According to HSE06@PBE, an isolated sheet of ZnSn₃O₄ (Amm2, No. 38) (thickness of 2 layers) (remark: doubtful) has a CBM depth below vacuum of 3.37 eV.
According to PBE, the (10-10) surface of cinnabar-type HgTe (14.9 Å thick layer) has a CBM depth below vacuum of 4.30 eV. In experiments on HgTe (F-43m), the electron affinity is 5.5 eV.
According to HSE03, the (11-20) surface of RbAsF₆ (R-3, No. 148) (11.7 Å thick layer) has a CBM depth below vacuum of 3.97 eV.
According to r2SCAN, the (001) surface of SrHfO3 (Pnma) (11.5 Å film) has a CBM depth below vacuum of 1.74 eV.
According to PBE+D3(BJ), the (11-20) surface of Al₂NP (P3m1, No. 156) (3.5 Å thick layer) has a CBM depth below vacuum of 3.07 eV.
According to PBE, the (110) surface of zinc-blende HfC (F-43m) (3.5 Å film) has a CBM depth below vacuum of 3.11 eV.
According to r²SCAN+D3(BJ), an isolated sheet of InTe (R3m, No. 160) (1L nanosheet) has a CBM depth below vacuum of 3.73 eV.
According to PBE, the (11-20) surface of Zn₄MgSSe₄ (R3m, No. 160) (4.0 Å thick layer) has a CBM depth below vacuum of 3.45 eV.
According to rev-vdW-DF2, an isolated sheet of ScGe₂SbSe₅ (P3m1, No. 156) (1L nanosheet) (remark: doubtful) has a CBM depth below vacuum of 4.34 eV.
According to SCAN, the (110) surface of ScInN2 (P4/mmm) (11.4 Å film) has a CBM depth below vacuum of 3.54 eV.
According to r2SCAN, the (010) surface of AlGa₃P₂As₂ (Cm, No. 8) (9.8 Å thick layer) has a CBM depth below vacuum of 4.34 eV.
According to HSE06, a (10-10) slab of AlSc₂N₃ (roughly 8 Å in thickness, a {211} face of the cubic parent, outermost scandium substituted with yttrium) has a CBM depth below vacuum of 2.41 eV.